Simulation summary

compound; symmetry; functional; volume per atom [Å^3/atom]
monoclinic NaIn₂As₂; C2/m, #12; r2SCAN+rVV10; 25.4
monoclinic Cu₂NiO₂; C2/c, #15; r2SCAN+U; 12.5
In2BiAs; I-42d; HSE06+D3; 31.5
stannite Cu₂ZnSiTe₄; -; r2SCAN+rVV10; 26.2